Computed values

Mg14AlSb (P-6m2); DFT (r2SCAN); V_zz at the Sb nucleus 7.26 ×10²¹ V/m²; antimony electric field gradient (EFG) asymmetry parameter 0.00; magnitude of the Sb quadrupole coupling constant 95.3 MHz; frequency of the uppermost Sb NQR line 28.6 MHz
Cu5Fe (Amm2); DFT (r2SCAN); V_zz at the Fe nucleus -5.21 ×10²¹ V/m²; iron electric field gradient (EFG) asymmetry parameter 0.17
SnTiNiSe3 (P2_1/m); r²SCAN+rVV10; V_zz at the Ni nucleus 1.89 ×10²¹ V/m²; nickel electric field gradient (EFG) asymmetry parameter 0.14; magnitude of the Ni quadrupole coupling constant 7.42 MHz; frequency of the uppermost Ni NQR line 3.72 MHz; V_zz at the Ti nucleus -2.02 ×10²¹ V/m²; titanium electric field gradient (EFG) asymmetry parameter 0.30
ZrPbCl6 (C2/m); r²SCAN+rVV10; V_zz at the Pb nucleus -12.6 ×10²¹ V/m²; lead electric field gradient (EFG) asymmetry parameter 0.35; V_zz at the Zr nucleus -1.01 ×10²¹ V/m²; zirconium electric field gradient (EFG) asymmetry parameter 0.32; magnitude of the Zr quadrupole coupling constant 4.29 MHz; frequency of the uppermost Zr NQR line 1.26 MHz
GaIn4Mg15 (P4/mmm); DFT (r2SCAN); V_zz at the Ga nucleus 0.27 ×10²¹ V/m²; gallium electric field gradient (EFG) asymmetry parameter 0.00; magnitude of the Ga quadrupole coupling constant 1.11 MHz; frequency of the uppermost Ga NQR line 0.555 MHz
AuAgRb4As2 (C2/m); r²SCAN+rVV10; V_zz at the Rb nucleus -2.95 ×10²¹ V/m²; rubidium electric field gradient (EFG) asymmetry parameter 0.31; magnitude of the Rb quadrupole coupling constant 9.52 MHz; frequency of the uppermost Rb NQR line 4.84 MHz; V_zz at the Ag nucleus -21.9 ×10²¹ V/m²; silver electric field gradient (EFG) asymmetry parameter 0.16
Ce6Mg23C (Fm-3m); DFT (r2SCAN); V_zz at the C nucleus 0.00 ×10²¹ V/m²
PbBa3Br8 (I4/mmm); r²SCAN+rVV10; V_zz at the Pb nucleus 0.05 ×10²¹ V/m²; lead electric field gradient (EFG) asymmetry parameter 0.00; V_zz at the Br nucleus 6.26 ×10²¹ V/m²; bromine electric field gradient (EFG) asymmetry parameter 0.06; magnitude of the Br quadrupole coupling constant 46.8 MHz; frequency of the uppermost Br NQR line 23.4 MHz
CeB2O4Cl (P-1); r²SCAN+U; V_zz at the Cl nucleus -3.75 ×10²¹ V/m²; chlorine electric field gradient (EFG) asymmetry parameter 0.69; magnitude of the Cl quadrupole coupling constant 7.42 MHz; frequency of the uppermost Cl NQR line 3.99 MHz
BiIn8 (I4/mmm); DFT (r2SCAN); V_zz at the Bi nucleus 20.1 ×10²¹ V/m²; bismuth electric field gradient (EFG) asymmetry parameter 0.00; magnitude of the Bi quadrupole coupling constant 206 MHz; frequency of the uppermost Bi NQR line 34.3 MHz
AlCo2Er2 (Immm); DFT (r2SCAN); V_zz at the Co nucleus 1.52 ×10²¹ V/m²; cobalt electric field gradient (EFG) asymmetry parameter 0.24; magnitude of the Co quadrupole coupling constant 15.5 MHz; frequency of the uppermost Co NQR line 3.29 MHz; V_zz at the Al nucleus 2.76 ×10²¹ V/m²; aluminum electric field gradient (EFG) asymmetry parameter 0.78
HgNaFrF6 (P312); DFT (r2SCAN); V_zz at the Fr nucleus -18.1 ×10²¹ V/m²; francium electric field gradient (EFG) asymmetry parameter 0.00; V_zz at the Na nucleus 0.56 ×10²¹ V/m²; sodium electric field gradient (EFG) asymmetry parameter 0.00; magnitude of the Na quadrupole coupling constant 1.40 MHz; frequency of the uppermost Na NQR line 0.699 MHz
InPt3Ca2Ge4 (P-4m2); DFT (r2SCAN); V_zz at the Ca nucleus 1.31 ×10²¹ V/m²; calcium electric field gradient (EFG) asymmetry parameter 0.28; magnitude of the Ca quadrupole coupling constant 1.29 MHz; frequency of the uppermost Ca NQR line 0.275 MHz; V_zz at the In nucleus -5.97 ×10²¹ V/m²; indium electric field gradient (EFG) asymmetry parameter 0.00
Sn2PaIn3Te6 (C2/m); r²SCAN+rVV10; V_zz at the Sn nucleus -2.14 ×10²¹ V/m²; tin electric field gradient (EFG) asymmetry parameter 0.40
SnAu11La (C2/m); DFT (r2SCAN); V_zz at the La nucleus 1.73 ×10²¹ V/m²; lanthanum electric field gradient (EFG) asymmetry parameter 0.43; magnitude of the La quadrupole coupling constant 8.63 MHz; frequency of the uppermost La NQR line 1.81 MHz; V_zz at the Sn nucleus 5.71 ×10²¹ V/m²; tin electric field gradient (EFG) asymmetry parameter 0.56
Sc3AgO (I4/mcm); DFT (r2SCAN); V_zz at the Ag nucleus 0.01 ×10²¹ V/m²; V_zz at the O nucleus 0.35 ×10²¹ V/m²; oxygen electric field gradient (EFG) asymmetry parameter 0.00; magnitude of the O quadrupole coupling constant 0.218 MHz; frequency of the uppermost O NQR line 0.065 MHz
GaIrCu2 (P4/mmm); DFT (r2SCAN); V_zz at the Cu nucleus 5.05 ×10²¹ V/m²; copper electric field gradient (EFG) asymmetry parameter 0.70; magnitude of the Cu quadrupole coupling constant 26.9 MHz; frequency of the uppermost Cu NQR line 14.5 MHz; V_zz at the Ga nucleus 7.20 ×10²¹ V/m²; gallium electric field gradient (EFG) asymmetry parameter 0.00
Al7Sr6O16 (I-43d); DFT (r2SCAN); V_zz at the Sr nucleus -11.0 ×10²¹ V/m²; strontium electric field gradient (EFG) asymmetry parameter 0.80; magnitude of the Sr quadrupole coupling constant 81.2 MHz; frequency of the uppermost Sr NQR line 12.8 MHz
Cs3AlGe2O7 (C2/c); DFT (r2SCAN); V_zz at the Al nucleus 0.146 ×10²¹ V/m²; aluminum electric field gradient (EFG) asymmetry parameter 0.20; magnitude of the Al quadrupole coupling constant 0.518 MHz; frequency of the uppermost Al NQR line 0.154 MHz; V_zz at the Ge nucleus -9.03 ×10²¹ V/m²; germanium electric field gradient (EFG) asymmetry parameter 0.54
Sn2Zn2As3N (C2); DFT (r2SCAN); V_zz at the Zn nucleus -4.77 ×10²¹ V/m²; zinc electric field gradient (EFG) asymmetry parameter 0.42; magnitude of the Zn quadrupole coupling constant 14.1 MHz; frequency of the uppermost Zn NQR line 4.08 MHz; V_zz at the Sn nucleus -4.85 ×10²¹ V/m²; tin electric field gradient (EFG) asymmetry parameter 0.58
C20H14OS (P2_1/m); r²SCAN+rVV10; V_zz at the O nucleus -17.7 ×10²¹ V/m²; oxygen electric field gradient (EFG) asymmetry parameter 0.14; magnitude of the O quadrupole coupling constant 11.0 MHz; frequency of the uppermost O NQR line 3.28 MHz; V_zz at the S nucleus 18.1 ×10²¹ V/m²; sulfur electric field gradient (EFG) asymmetry parameter 0.88
BiCoLa4 (C2/m); DFT (r2SCAN); V_zz at the Co nucleus -10.6 ×10²¹ V/m²; cobalt electric field gradient (EFG) asymmetry parameter 0.28; magnitude of the Co quadrupole coupling constant 108 MHz; frequency of the uppermost Co NQR line 22.9 MHz; V_zz at the Bi nucleus 18.6 ×10²¹ V/m²; bismuth electric field gradient (EFG) asymmetry parameter 0.41
WBiO4 (Cmcm); r²SCAN+U; V_zz at the Bi nucleus -36.6 ×10²¹ V/m²; bismuth electric field gradient (EFG) asymmetry parameter 0.31; magnitude of the Bi quadrupole coupling constant 373 MHz; frequency of the uppermost Bi NQR line 61.7 MHz
CrCaBaF7 (P2/c); r²SCAN+U; V_zz at the Ba nucleus 7.56 ×10²¹ V/m²; barium electric field gradient (EFG) asymmetry parameter 0.54; magnitude of the Ba quadrupole coupling constant 43.1 MHz; frequency of the uppermost Ba NQR line 22.6 MHz; V_zz at the Cr nucleus -0.72 ×10²¹ V/m²; chromium electric field gradient (EFG) asymmetry parameter 0.82